C<sub>N</sub> (next to 1 Ge and 3 Zn) in ZnGeN<sub>2</sub> [R3m] ((0001) biaxial strain ε<sub>∥</sub> = -0.8% (ordered-cell indexing), 1 of 14 sublattice sites) was studied in PBE+D3 (remark: doubtful: the moment doesn't fit the electron count, so bands are partly filled on this k-mesh), where its net magnetic moment of the simulation cell (spin only) equals 0.693 μ_B and its maximum site-projected spin moment equals 0.199 μ_B. Within PBE+D3(BJ), N substituting for O (site 1 of 2) in GeSiO4 [C2221] (6.25% N) is found to have a net magnetic moment of the simulation cell (spin only) of 1 μ_B and a maximum site-projected spin moment of 0.933 μ_B. Fe substituting for Ni in ilmenite NiTiO3 [R-3] (25% Fe) was studied in LDA+U (remark: not the ground state), where its net magnetic moment of the simulation cell (spin only) equals 10 μ_B and its maximum site-projected spin moment equals 3.351 μ_B. A neutral Al vacancy (site 2 of 3) in Zn2GaAl3O8 [Cm] (28-atom cell) was studied in r2SCAN, where its net magnetic moment of the simulation cell (spin only) equals 2.999 μ_B and its maximum site-projected spin moment equals 0.313 μ_B. Within LAK, O<sub>N</sub> (site 2 of 4) in Ge<sub>3</sub>Si<sub>3</sub>N<sub>8</sub> [C2] (on 1 of 16 sublattice sites) is found to have a net magnetic moment of the simulation cell (spin only) of 1 μ_B and a maximum site-projected spin moment of 0.376 μ_B. Within PBE, neutral v<sub>N</sub> (next to 2 Ge and 1 Sn) in Sn<sub>3</sub>Ge<sub>3</sub>N<sub>8</sub> [R3] (28-atom host supercell) (remark: doubtful: the moment doesn't fit the electron count, so bands are partly filled on this k-mesh) is found to have a net magnetic moment of the simulation cell (spin only) of 0.556 μ_B and a maximum site-projected spin moment of 0.087 μ_B. Within r2SCAN, Se<sub>Cl</sub> (next to 2 K and 4 Na) in KNaCl<sub>2</sub> [P4/mmm] (on 1 of 16 sublattice sites) is found to have a net magnetic moment of the simulation cell (spin only) of 0.999 μ_B and a maximum site-projected spin moment of 0.526 μ_B. Within PBE, Al<sub>Ge</sub> (site 1 of 2) in ZrSnGe<sub>2</sub>Si<sub>2</sub>N<sub>8</sub> [Pm] (on 1 of 6 sublattice sites) (remark: doubtful: the moment doesn't fit the electron count, so bands are partly filled on this k-mesh) is found to have a net magnetic moment of the simulation cell (spin only) of 0.778 μ_B and a maximum site-projected spin moment of 0.145 μ_B.